First-principles data

[DFT-PBEsol] klockmannite copper monoselenide (space group P6_3/mmc): density of states within about 0.4 eV of the Fermi level = 0.328 states/eV per atom
[DFT-PBE] Mn3Ni6InGa2 (space group P-3m1), +2.4% biaxial strain in the (0001) plane: density of states within about 0.4 eV of the Fermi level = 0.695 states/eV per atom, spin polarisation near the Fermi level = -29.34 %, largest spin moment on one atom = 3.422 μB, energy relative to the unstrained cell = 13.02 meV/atom, mean in-plane stress, positive in tension = 6.607 GPa
[DFT-PBE] NbPt3SSe7 (space group Pm): density of states within about 0.4 eV of the Fermi level = 0.353 states/eV per atom
[DFT (LDA)] LiTa2O5 (space group Cmcm): density of states within about 0.4 eV of the Fermi level = 0.101 states/eV per atom
[DFT-PBEsol] VTa2NbO8 (space group Pmmm): density of states within about 0.4 eV of the Fermi level = 0.486 states/eV per atom, spin polarisation near the Fermi level = 40.54 %, largest spin moment on one atom = 1.505 μB
[DFT (LDA)] TaMo3S8 (space group P-6m2): density of states within about 0.4 eV of the Fermi level = 0.174 states/eV per atom
[DFT-r2SCAN] NbMoSSe3 (space group P3m1): density of states within about 0.4 eV of the Fermi level = 0.396 states/eV per atom
[MS2] HfZrVN3 (space group P3m1) (remark: doubtful): density of states within about 0.4 eV of the Fermi level = 0.527 states/eV per atom
[DFT-PBE] Pt2GeSi (space group P21/c), on the lattice of Ni2GeSi: density of states within about 0.4 eV of the Fermi level = 0.235 states/eV per atom
[DFT-PBEsol] Li2Pt5Zn5 (space group Cmm2), (001) biaxial strain, ε = -0.5%: density of states within about 0.4 eV of the Fermi level = 0.346 states/eV per atom, energy relative to the unstrained cell = 0.519 meV/atom, mean in-plane stress, positive in tension = -1.018 GPa
[optB88-vdW] Sn4Ge7Si (space group P3m1), (0001) biaxial strain, ε = +0.8%: density of states within about 0.4 eV of the Fermi level = 0.134 states/eV per atom
[DFT-PBEsol] antiperovskite Fe3GaC, spin-restricted (remark: doubtful): density of states within about 0.4 eV of the Fermi level = 1.236 states/eV per atom